Calculated properties

1. bare W(110), reaction Hf(NEtMe)4 → C12H31HfN4* + H* (by C-H scission; Hf(NEtMe)4 = tetrakis(ethylmethylamido)hafnium) at a full inhibitor layer of acetic acid (bound by AcOH → C2H3O2* + ½ H2; 7.4 per nm²), less one molecule per cell,, 1.48 nm² cell: r2SCAN+rVV10 (remark: an unconfirmed saddle) Bader charge of the reacting W atom at the transition state 0.34 e, Bader charge of the reacting C atom at the transition state -0.24 e, Bader charge of the reacting H atom at the transition state -0.20 e